Compound, Space group, Theory, Result
Ti2Sc2O7, "C2/m, no. 12", PBE0, calculated electronic band gap 6.27 eV
Ga3RhSc, "Pm-3m, no. 221", DFT (r2SCAN), net magnetic moment μ 0.00 μB/atom
Li3Ag2, P4/mmm, r2SCAN+rVV10, cell volume per atom 16.1 Å3/atom
ZnCa2AsN, "P21/m, no. 11", hybrid DFT (HSE06), cell volume per atom 19.8 Å3/atom
PtLi2O2, "Immm, no. 71", HSE06+D3, cell volume per atom 9.9 Å3/atom
NaGd2Se3, Immm, DFT (r2SCAN), enthalpy of formation -1.97 eV atom⁻¹
KTb2CuTe4, Cmcm, "r2SCAN, harmonic", "r2SCAN frequency of the lowest optical mode at Γ (negative values denote imaginary frequencies) 13 1/cm; r2SCAN frequency of the highest-lying Γ phonon before the LO-TO correction 161 1/cm; softest cell-doubling zone-boundary phonon in r2SCAN (imaginary frequencies given as negative) 13 1/cm; softest unstable phonon frequency calculated with the r2SCAN functional (negative, or 0 if there is none) 0 1/cm; highest frequency in the r²SCAN phonon dispersion 169 1/cm; r²SCAN mean phonon frequency 99 1/cm"
CoSmGe, "Pnma, no. 62", DFT (r2SCAN), enthalpy of formation -0.59 eV atom⁻¹
TeSe, "P1, no. 1", "r2SCAN with independent particles and HSE06's gap, where absorption reaches 1 per μm", photon energy at which the absorption coefficient reaches 1 μm⁻¹ 0.79 eV
V3Sr5O13, "P63/m, no. 176", hybrid DFT (HSE06), calculated electronic band gap 3.48 eV
MoLi3O4, "I-42m, no. 121", DFT (r2SCAN), modulus of rigidity 70 GPa; elastic modulus 171 GPa
Mn4Dy3SrSi4, "P4mm, no. 99", "r2SCAN+DMFT at 600 K with a fixed double counting, paramagnetic, with an assumed rate for phonons", ρ(T = 600 K) calculated within DMFT 264 μΩ cm; DMFT Seebeck coefficient at 600 K -5.5 μV/K